| Crystal | Space group | System | Method | Remark | Result |
|---|---|---|---|---|---|
| bare W(110) | - | reaction HBpin → B(pin)* + H* (HBpin = pinacolborane), 1.13 nm² cell, gas at 10 Pa | transition-state theory on optB88-vdW//r²SCAN+rVV10 | r2SCAN+rVV10 missed its lab check on sticking probabilities; assumes that the H is carried off | log10 of the net rate per site in s⁻¹ at 150 °C, ignoring competing reactions 4.4; log10 of the net rate per site in s⁻¹ at 250 °C, ignoring competing reactions 4.3; log10 of the net rate per site in s⁻¹ at 350 °C, ignoring competing reactions 4.3; log10 of the net rate per site in s⁻¹ at 450 °C, ignoring competing reactions 4.2 |
| clean amorphous InGaZnO4 | - | Cl atom (bonded to Zn, and to Zn of the surface) of intact adsorbed ZnCl2, adsorbed at an areal density of 0.86/nm² | HSE06 ΔSCF on r²SCAN+rVV10 geometries | its lab check passed, but had no case like this; one small patch, and a learned potential made the glass | EB(Cl 2p3/2) (adsorbate-free surface E_vac = 0, calibrated to one experimental line) 205.15 eV |
| wurtzite AlN co-doped with Ca (16.7% of cation sites) and Zr (16.7% of cation sites) | - | (0001) film, εxx = εyy = -3%, single SQS cell (Al32Ca8Zr8N48) | r²SCAN+rVV10 | - | mean Born effective charge of N, ⊥ c -2.76 e; mean BEC of N along c -2.85 e |
| wurtzite GaN | P63mc | W on Ga's site, in its lowest form at each charge | hybrid DFT (HSE06) | not checked against measurements | relaxation volume in charge state +2 with the Fermi level at the valence band maximum 6.1 Å3; relaxation volume for q = +2, EF at the CBM 18.3 Å3; linear strain dependence of the formation energy under in-plane biaxial tension on (001), defect charge +2, Fermi level pinned at the valence band edge -193 meV/%; minimum ∂E_form/∂ε over orientations, uniaxial tension along [100] with lateral relaxation, charge state +2, Fermi level at Ev -79 meV/%; max. dE_f/dε over orientations (uniaxial stress ∥ [100], tensile ε > 0, q = +2, EF = E_VBM) -59 meV/% |
| β-Si3N4(0001) with NH2 and NH coverages of 6.0 and 6.0 nm⁻² | - | etch step (*N)2(*NH)Si(SH) + HF(g) → (*N)2(*NH)SiF + H2S(g) (HF replacing SH), lateral cell size: 1.50 nm² | HSE06-D3(BJ)//r²SCAN+rVV10 with a CCSD(T) cluster correction | r2SCAN+rVV10 missed its lab check on barriers | activation barrier relative to the adsorbed reactants 1.98 eV; barrier height relative to the separated reactants 1.63 eV; reverse activation energy relative to the adsorbed products 2.79 eV |
| 4H-SiC (space group P6₃mc) in which Al replaces 6.25% of the C atoms (3.0×10²¹ cm⁻³) | - | periodically repeated neutral dopants, h site coordinated by 4 Si, r2SCAN lattice constants of the pristine host, site symmetry 3m, no SOC | TASK on r²SCAN geometries | not checked against measurements; another form is close in energy, and other methods may prefer it | net magnetic moment per dopant 0.49 μB; site-projected magnetic moment of Al 0.09 μB; magnetic moment on the nearest neighbors of Al 0.12 μB |
| cleavage of hydrogen from surface-bound AlH2F, with AlHF and H both staying adsorbed, on Al3Ti(110) terminated by aluminum | - | - | RPBE//rev-vdW-DF2 | - | activation barrier relative to the adsorbed reactant 0.39 eV; apparent activation barrier, referenced to the gas-phase reactant -0.99 eV |
| interstitial water molecule (undissociated or as an OH pair) in a-Ga2O3 | - | charge 0, as two hydroxyls, with O bonded to Ga at 1.89 Å, Ga at 1.92 Å, and O bonded to Ga at 1.93 Å, Ga at 2.14 Å | DFT (r2SCAN) | a learned potential made the glass | harmonic wavenumber of the highest localised defect vibration (host immobilised) 3600 cm^-1; avg. Bader charge per atom of that O -1.33 e |
| amorphous In-Ga-Zn-O (In:Ga:Zn = 1:4:1) | - | O atom (bonded to 1 In and 2 Ga; 3.09 Å from the defect) at an O vacancy (charge +2; the missing O was bonded to 1 In and 2 Ga; nearest metals Ga at 2.6 Å, In at 2.7 Å, Ga at 3.1 Å, Ga at 3.3 Å and Zn at 3.4 Å) | DFT (r2SCAN) | not checked against measurements; a learned potential made the glass; includes a lasting rearrangement of the glass; without the cell's charged background, about 0.2 eV higher per unit of positive charge; with the core hole its sign may differ | O 1s binding energy shift without final-state effects, relative to the O average in the defect-free film 0.53 eV; initial-state O 1s core-level binding energy shift relative to the same atom in the defect-free structure 0.30 eV |
| [Ga(C2H3N)(H2O)5]³⁺ dissolved in water | - | octahedral, singlet, ligand bound by 1 N; ligand, in any protonation state: acetonitrile | B3LYP-D4/C-PCM with no outer waters | - | oxygen–hydrogen bond length for the most positive hydrogen 0.975 angstrom; zero-point vibrational energy 457.0 kJ/mol; CN(Ga) 6 |
| zinc-blende Ge0.5Si0.5 | F-43m | Fe atom occupying a Ge lattice site (FeGe), ordered structure, charge state -1, 1 unpaired electron, free-carrier scattering neglected, defect concentration 1 × 10²⁰ cm⁻³ | HSE06 (partly with r²SCAN force constants) + T-matrix and Boltzmann transport | the same calculation in r2SCAN missed its lab check on dopants that give free carriers; leaves out scattering by the defect's spin or reorientation; rough, as its electronic state depends on the k-points; the real, disordered material conducts heat much less well | lattice thermal conductivity κL at 200 K 37.2 W m⁻¹ K⁻¹; lattice thermal conductivity κL at 400 K 26.6 W m⁻¹ K⁻¹; lattice thermal conductivity κL at 600 K 21.6 W m⁻¹ K⁻¹ |
| V,N-codoped polar orthorhombic Hf0.5Zr0.5O2 (Pca2₁) with V on 6.25% of cation sites and N on 3.12% of anion sites | - | no applied stress, one SQS realization with cell contents Hf15Zr15V2O62N2 | r²SCAN+rVV10 | - | average volume per cation 33.41 Å3; average polar distortion amplitude per anion, measured from the fluorite positions 0.268 angstrom |
| a single W adatom on Si(100)-(2×1), with one F on each dimer atom | - | including any reaction with the surface | r²SCAN+rVV10 | this method missed its lab check; it reacts with the surface, and a lower structure may well be missing | E_bind vs. free atom (> 0 if bound) 4.60 eV |
| WCl6 on an otherwise clean Mo(110) surface | - | coverage 0.89 per nm², reacted: split into WCl2 (on Mo) and 4 × Cl (on Mo), 4 W-Cl bonds opened | vdW-DF2 | the same calculation in r2SCAN+rVV10 missed its lab check; other products may be lower | reactive adsorption energy from the gas (negative if exothermic) -7.50 eV |
| disordered RuO2 adlayer on Ru(0001) with surface OH coverage of 3.8 per nm² (model of native RuOx on Ru) | - | reaction Hf(NMe2)4 → C8H23HfN4* + H* (by C-H scission; Hf(NMe2)4 = tetrakis(dimethylamido)hafnium) at a full inhibitor layer of acetic acid (bound by AcOH + OH* → C2H3O2* + H2O; 3.8 per nm²), 1.57 nm² periodic slab model | optB88-vdW//r²SCAN+rVV10 | not checked against measurements; its electronic state is in doubt; one patch of a glass that a learned potential made | TS energy relative to separated reactants -0.16 eV; activation energy from the adsorbed state 1.30 eV; ETS(inhibited) − ETS(uninhibited), each at its best site 1.76 eV |
| initially unpassivated RuAl(110) with fluorine adsorbed to an areal density of 1.0 atoms/nm² | - | removal of one surface atom as Ru(g), in-plane supercell area: 1.00 nm2 | RPBE//r²SCAN+rVV10 | not checked against measurements; an upper bound; r2SCAN+rVV10's magnetism here may be an artefact | energy required for removal at the least strongly held site found, any ligands being taken from the surface 6.06 eV |
| gaseous Si(SiH3)F3 | - | name: trifluoro(silyl)silane | r²SCAN-D4//ωB97X-D3(BJ) | - | adiabatic ionisation energy 10.31 eV |
| amorphous In-Ga-Zn-O (In:Ga:Zn = 3:1:1) | - | In atom (with a share of the trapped electrons; neighbours O at 2.21, 2.27, 2.40 and 2.50 Å; nearest metal Zn at 2.63 Å; 2.54 Å from the defect) at interstitial H (charge -1; as a hydroxyl; nearest metals In at 2.5 Å, Zn at 2.7 Å, In at 2.7 Å, In at 2.8 Å and Zn at 3.1 Å) | LAK ΔSCF on r²SCAN geometries | not checked against measurements; a learned potential made the glass; it may ionize in a larger cell; metals trap two of the electrons, and in HSE06 such forms are almost never as stable as charge +1; without the cell's charged background, about 0.2 eV higher per unit of positive charge | In 3d core-level shift (CLS) from the mean In binding energy in the pristine film -0.44 eV |
| La-substituted wurtzite GaN (33.3% cation-site substitution) | - | no applied stress, one SQS realization with cell contents Ga32La16N48 | DFT (LDA) | the same calculation in r2SCAN+rVV10 missed its lab check | optical dielectric constant normal to the c-axis 7.54; ε∞ (E ∥ c) 7.49 |
| the gas-phase dissociative electron attachment e⁻ + RhOBr2 → RhBr2⁻ + O | - | - | r²SCAN-D4//ωB97X-D3(BJ) | not checked against measurements | 0 K thermochemical threshold energy 0.86 eV |
| zinc-blende AlAs | F-43m | Sn on Al's site | DD-RSH-CAM + a hydrogenic model with r²SCAN's band mass | a lower state may be missing; this method missed its lab check | ε(+1/0) − Ev 2.19 eV; Ec − ε(+1/0) 0.04 eV |
| rhombohedral MoS2 | - | Ge atom occupying a Mo lattice site (GeMo) | r²SCAN+rVV10 with HSE06 band edges | - | ε(0/-1) − Ev 0.33 eV; Ec − ε(0/-1) 1.09 eV; ε(-1/-2) − Ev 0.79 eV; Ec − ε(-1/-2) 0.64 eV |
| pair of neutral Ti and Sn atoms in vacuum | - | collision: head-on, energy: CM frame, electronic state: lowest found | scalar-relativistic MP2 | not checked against measurements | internuclear separation at closest approach for E = 1 eV 1.920 angstrom; internuclear separation at closest approach for E = 3 eV 1.850 angstrom; internuclear separation at closest approach for E = 10 eV 1.663 angstrom; internuclear separation at closest approach for E = 30 eV 1.414 angstrom; internuclear separation at closest approach for E = 100 eV 1.116 angstrom; internuclear separation at closest approach for E = 300 eV 0.845 angstrom |
| the reaction HCOO* → CO2* + H* on Ir(211) | - | - | r²SCAN+rVV10//rev-vdW-DF2 | not checked against measurements | energy change of the surface reaction, each species adsorbed on its own 0.15 eV |
| the gas-phase reaction AlH2(CH3) → AlH(CH2) + H2 | - | - | CCSD(T)//PBE0-D3(BJ) | not checked against measurements | reaction enthalpy at 298 K 268.1 kJ/mol |
| gaseous Ta(NtBu) | - | name: (tert-butylimido)tantalum | ωB97M-V without VV10//ωB97X-D3(BJ) | - | magnitude of the dipole moment 0.40 D |
| OSG (SiCOH) with one methyl group per three Si atoms (modeled as Si30C10O55H30) | - | one CH4 molecule, at one supercell's bottleneck, with a closest H–H contact of 2.15 Å and its centre 1.16 Å from the nearest atom of the empty host | transition-state theory on r²SCAN+rVV10 | not checked against measurements; the glass is a bond-switching model; uncertain by an order of magnitude or more; a real film may be far more permeable | common logarithm of that cell's permeation coefficient in mol/(m s Pa) for a dilute gas at 25 °C -27.2; common logarithm of that cell's permeation coefficient in mol/(m s Pa) for a dilute gas at 200 °C -22.5; common logarithm of that cell's permeation coefficient in mol/(m s Pa) for a dilute gas at 400 °C -20.1 |
| bare TiN(100) | - | surface Ti atom (bonded to H and 5 N; 0.1 Å below the adsorbate-free surface's top heavy atom; one of 2 alike) beside intact adsorbed SiH4, coverage 0.86 per nm² | r²SCAN ΔSCF on r²SCAN+rVV10 geometries | its lab check passed, but had no case like this; its calibration, in a metal, may not carry over | binding energy Eb of the titanium 2p3/2 level with respect to the Fermi energy after calibration to one experimental line 454.83 eV |
| 56-degree asymmetric boundary joining the (1 0 2) and (-4 3 -2) faces of two MnP-type NiSi grains | - | - | PBEsol + Landauer transport | the same calculation in r2SCAN missed its lab check on pure metals' clean boundaries; a lower structure may exist; may not be converged | areal resistance 2.46 fΩ m²; mean reflection coefficient for electrons arriving from the (1 0 2) grain 58.3 %; mean reflection coefficient for electrons arriving from the (-4 3 -2) grain 61.1 %; area-normalised Landauer conductance, G/A 0.2423 ×10¹⁵ S/m² |
| elementary step H2O* + * → OH* + H* on Ru(10-11) | - | - | r²SCAN+rVV10//rev-vdW-DF2 | the same calculation in rev-vdW-DF2 missed its lab check | activation barrier relative to the adsorbed reactant 0.66 eV; apparent activation barrier, referenced to the gas-phase reactant -0.12 eV |
| holes self-trapped as a peroxide in the +2 charge state in amorphous indium zinc oxide (In:Zn atomic ratio 2:1) | - | charge +2, as a peroxide ion, with O bonded to Zn at 1.97 Å, In at 2.46 Å, and O bonded to In at 2.27 Å, In at 2.37 Å, In at 2.48 Å | DFT (r2SCAN) | a learned potential made the glass | d_O–O 1.495 angstrom; harmonic wavenumber of the highest localised defect vibration (host immobilised) 836 cm^-1; avg. Bader charge per atom of that O -0.71 e |
| amorphous In-Ga-Zn-O (In:Ga:Zn = 10:1:1) | - | In atom (bonded to 6 O; 3.24 Å from the defect) at interstitial H (charge -1; as a hydroxyl; nearest metals In at 2.6 Å, Ga at 2.7 Å, In at 2.7 Å, In at 2.7 Å and In at 2.8 Å) | DFT (r2SCAN) | not checked against measurements; a learned potential made the glass; it may ionize in a larger cell; metals trap two of the electrons, and in HSE06 such forms are almost never as stable as charge +1; without the cell's charged background, about 0.2 eV higher per unit of positive charge; with the core hole its sign may differ | In 1s binding energy shift without final-state effects, relative to the In average in the defect-free film -0.32 eV; initial-state In 1s core-level binding energy shift relative to the same atom in the defect-free structure 0.03 eV |